r2SCAN+D3(BJ)-ATM predicts that Sr substituting for Bi (6-fold site) in pilsenite (Bi4Te3) (space group R-3m) (1 in 16) has a calculated gap between filled and empty levels of 0.000 eV.